r²SCAN ΔSCF on r²SCAN+rVV10 geometries gives a C atom (in C2H6AlO; bonded to 3 H and O) of the adsorbed product of the step O-AlMe2* + N2O → O-AlMe(OMe)* + N2 (earlier: AlMe3 monomer binds at O-H and loses Me as CH4) on OH-terminated α-cristobalite SiO₂(101) bearing 4.9 single Si–OH groups per square nanometer (adsorbed at an areal density of 0.61/nm²) (remark: not checked against measurements; the product may have lower forms) a C 1s BE shift from the vapor-phase AlMe3 value for C with bonds to 3 H and Al of 2.41 eV, an initial-state shift ΔE_init(C 1s) relative to C bonded to 3 H and Al in a free AlMe3 molecule of 2.55 eV and a screening (final-state) component of the C 1s XPS shift relative to C bonded to 3 H and Al in free Al(CH3)3 molecules of -0.14 eV.
HSE06 ΔSCF on r²SCAN+rVV10 geometries predicts that a C atom (in a molecule with no bond to the surface; bonded to 3 H and N; one of 4 alike) of intact adsorbed Zr(NEtMe)4 on (0001) face of beta-Si₃N₄ bearing 6.0 NH₂ and 6.0 NH species per square nanometre (adsorbed at an areal density of 0.67/nm²) (remark: not checked against measurements) has a ΔE_B C 1s relative to Zr(NEtMe)4 in the gas phase, C with 3 H and N neighbours, averaged over 4 atoms of -1.11 eV.
RPBE ΔSCF on r²SCAN+rVV10 geometries predicts that a C atom (bonded to 2 H and 2 C; one of 2 alike) of intact adsorbed trimethyl(pyrrolidino)silane on adsorbate-free W (110) facet (adsorbed at an areal density of 0.88/nm²) (remark: not checked against measurements) has a core-level C 1s binding-energy shift (relative to C bonded to 2 H and 2 C in gaseous SiMe3(NC4H8), after adding the adsorbate-free surface's work function) of -0.18 eV.
r²SCAN ΔSCF on HSE06 geometries gives a C atom (bonded to 4 Si at 1.94 to 1.96 Å; 1.2 Å from the defect's centre; 0.6 Å into the 4H-SiC from the interface at the C face (000-1) of 4H-SiC) at an O vacancy (charge 0; 0.6 Å into the amorphous SiO2 from the interface at the C face (000-1) of 4H-SiC) in a stack of nitrided SiO₂/4H-SiC (polar faces) (remark: atoms' shifts narrowly missed their lab check; one small model of the interface; a lower structure may be missing) a XPS binding-energy shift of C 1s from the same atom's defect-free value of -1.29 eV.
HSE06 ΔSCF on r²SCAN+rVV10 geometries gives a C atom (bonded to 2 H, C and Ru) of intact adsorbed RuCpEt(CO)2 on OH-terminated m-HfO₂(1̄11) (terminal OH: 2.3 nm⁻², bridging OH: 2.3 nm⁻²) (adsorbed at an areal density of 0.76/nm²) (remark: not checked against measurements) a core-level C 1s binding-energy shift (relative to C bonded to 2 H, C and Ru in gaseous RuCpEt(CO)2) of -0.24 eV.
HSE06 ΔSCF on r²SCAN+rVV10 geometries gives a C atom (bonded to 3 H and N; the lower in binding energy of 2 such) of intact adsorbed 1,3-dimethylimidazol-2-ylidene on (1̄11)-oriented monoclinic ZrO₂ after surface hydroxylation (4.5 × 10¹⁴ OH/cm² in bridging sites) (adsorbed at an areal density of 0.75/nm²) (remark: not checked against measurements; a bond of the surface opens) a core-level C 1s binding-energy shift (relative to C bonded to 3 H and N in gaseous IMe) of -0.83 eV.
RPBE ΔSCF on r²SCAN+rVV10 geometries gives a C atom (bonded to 3 H and N; one of 8 alike) of intact adsorbed Hf(NMe2)4 on Ru(0001), with a full layer of H in fcc hollows (coverage 0.99 per nm²) (remark: not checked against measurements; partly dissociated, with a bond stretched by over 18%; a bond of the surface opens) a core-level C 1s binding-energy shift (relative to C bonded to 3 H and N in gaseous Hf(NMe2)4, a mean over 8 such atoms, after adding the adsorbate-free surface's work function) of -0.70 eV.
PBEsol ΔSCF on r²SCAN+rVV10 geometries gives a C atom (in a molecule with no bond to the surface; bonded to 2 C and S) of intact adsorbed PhSH on hydroxylated α-Al₂O₃(0001) surface with 15.3 bridging OH groups per nm² (adsorbed at an areal density of 0.73/nm²) (remark: not checked against measurements) a core-level C 1s binding-energy shift (relative to C bonded to 2 C and S in gaseous PhSH) of -1.14 eV.
HSE06 ΔSCF on r²SCAN+rVV10 geometries predicts that a C atom (bonded to 3 F and C; one of 2 alike) of intact adsorbed hexafluoroacetylacetone (enol) on p(2×2) asymmetric-dimer reconstruction of clean Si(100) (adsorbed at an areal density of 0.85/nm²) (remark: not checked against measurements; less sure, as electrons probably drifted into a level that the hole pulls down) has a carbon 1s core-level shift relative to C bonded to 3 F and C in hexafluoroacetylacetone vapour, averaged over 2 such atoms of -1.76 eV.
r²SCAN ΔSCF on r²SCAN+rVV10 geometries gives a C atom (bonded to 3 H and C) of intact adsorbed Si(nPr)(OMe)3 on bare Mo(110) (coverage 0.65 per nm²) (remark: not checked against measurements; at best metastable, as a reacted form is lower; a charge-transfer final state, so the main line may lie higher) a core-level C 1s binding-energy shift (relative to C bonded to 3 H and C in gaseous Si(nPr)(OMe)3, after adding the adsorbate-free surface's work function) of 0.82 eV and a final-state (screening) part of the C 1s shift (relative to C bonded to 3 H and C in gaseous Si(nPr)(OMe)3, after adding the adsorbate-free surface's work function) of -1.02 eV.
PBEsol ΔSCF on r²SCAN+rVV10 geometries gives a C atom (in C7H18NSi, which has no bond to the surface; bonded to 3 H and Si; C-Si 1.85 Å; one of 2 alike) of reacted trimethyl(pyrrolidino)silane (turned into C7H18NSi (with H from the slab, with no bond to the surface)) on TiN(111), with a full layer of O in the places of the next N, and H on one O in three (coverage 1.08 per nm²) (remark: not checked against measurements; an idealized termination; other products may be lower; the hole is probably overscreened in this small cell; a charge-transfer final state, so the main line may lie higher) a core-level C 1s binding-energy shift (relative to C bonded to 3 H and Si in gaseous SiMe3(NC4H8), after adding the adsorbate-free surface's work function) of -0.34 eV.
RPBE ΔSCF on r²SCAN+rVV10 geometries predicts that a C atom (bonded to 3 H and N; one of 8 alike) of intact adsorbed Hf(NMe2)4 on adsorbate-free Al (111) facet (adsorbed at an areal density of 0.91/nm²) (remark: not checked against measurements; the hole is probably overscreened in this small cell) has a core-level C 1s binding-energy shift (relative to C bonded to 3 H and N in gaseous Hf(NMe2)4, a mean over 8 such atoms, after adding the adsorbate-free surface's work function) of -1.11 eV.